According to r2SCAN+rVV10, C13H17NO3 [P-1] has a 2p orbital population per C atom (occupied states) of 2.8, a normalized first moment of the occupied C 2p projected density of states about the VBM of -4.78 eV, a 1s orbital population per H atom (occupied states) of 0.7, a normalized first moment of the occupied H 1s projected density of states about the VBM of -5.54 eV, a 2p orbital population per O atom (occupied states) of 4.7 and a normalized first moment of the occupied O 2p projected density of states about the VBM of -2.82 eV. At the r2SCAN level, tetragonal intermetallic Hf3Ru2 [P4/mmm] shows a N_5d(EF) of Hf in states/(eV·Hf atom) of 0.53 and a N_4d(EF) of Ru in states/(eV·Ru atom) of 0.17. At the r2SCAN level, tetragonal intermetallic TiV2Cr [P4/mmm] shows a ΔHf of 0.07 eV atom⁻¹. According to r2SCAN shifted to the HSE06 gap, tetragonal CuLa2LiO2S2 [P-4m2] has an absorption threshold for vertical transitions at α = 1 μm⁻¹ of 3.37 eV, a calculated optical absorption onset relative to Eg of 0.04 eV, an absorption threshold for vertical transitions at α = 10 μm⁻¹ of 4.00 eV, a direct absorption coefficient at 589 nm of 0.00 per μm and a η_max of an ideal 0.5 μm thick solar cell (direct transitions only) of 1.9 %. At the HSE06 level, orthorhombic copper palladium oxide (CuPdO2) [Pmmm] shows a magnitude of the largest Cu magnetic moment within atomic spheres of 0.68 μ_B. At the r2SCAN level, Hf2Mo3Cr [R-3m] shows a calculated electronic band gap of 0.00 eV. At the r2SCAN level, orthorhombic Zn2NI [Pnma] shows an electron effective mass for density of states calculations of 0.20 m₀, an effective density of states in the conduction band at room temperature of 2.3e+18 per cm³, an energy offset of the second conduction band from the first of 1.06 eV, a hole mass of 1.3 m₀, a density of states effective mass of holes of 2.4 m₀ and a valence band effective density of states Nv at room temperature of 9.3e+19 per cm³. According to r2SCAN+SOC, hexagonal scandium chromium carbide (ScCrC2) [P6_3/mmc] has an orbital contribution to the Cr magnetic moment with spins oriented along the a axis of -0.009 μ_B and a μ_orb of Cr (spins ∥ c) of -0.019 μ_B. At the r2SCAN level, tetragonal Zn2GdLaAs2O2 [P4mm] shows a 4f orbital population per Gd atom (occupied states) of 7.1, a normalized first moment of the occupied Gd 4f projected density of states about the VBM of -4.94 eV, a 3d orbital population per Zn atom (occupied states) of 10, a normalized first moment of the occupied Zn 3d projected density of states about the VBM of -7.43 eV, a 4s orbital population per As atom (occupied states) of 1.7 and a normalized first moment of the occupied As 4s projected density of states about the VBM of -10.78 eV. According to r2SCAN, tetragonal intermetallic La5Ir2AgIn2 [P4/mbm] has a real permittivity ε′ at 633 nm of -2.4 and an ε2 at 633 nm of 16. At the r2SCAN level, Rb3TlF7 [Cm] shows a ΔHf of -2.35 eV atom⁻¹. At the r2SCAN+U+rVV10 level, triclinic V3OF11 [P1] shows a valence band effective density of states Nv at room temperature of 2e+21 per cm³, a splitting between the top valence band and the next same-spin band of 0.24 eV and a splitting between the highest spin-up and highest spin-down valence states of 2.22 eV.